DFT results

rhombohedral Sr<sub>3</sub>Bi<sub>2</sub>Se<sub>4</sub>Te<sub>2</sub> in #166, on the lattice of Sr3Bi2S4Te2 | r2SCAN+D3(BJ) | average nearest-neighbour interatomic distance 3.026 Å | avg. NN distance at the Se site (6 neighbors) 3.049 Å
trigonal Rh<sub>4</sub>NiCu<sub>5</sub> in #156, on the lattice of Co4NiCu5 | PBEsol | net magnetic moment μ 0.10 Bohr magnetons per atom